First-principles data

Q: What does TASK give for an O-vacancy defect near the SiO2–4H-SiC(11-20) interface (d = 2.0 Å from interface 1 into a-SiO2, local coordination 2 × Si) (remark: one site in one model; one charge is only metastable; the same calculation in HSE06 missed its lab check)?
A: The transition level above valence band of 4H-SiC (+2/0) is -0.10 eV and the transition level above valence band of 4H-SiC (+1/0) is -0.34 eV.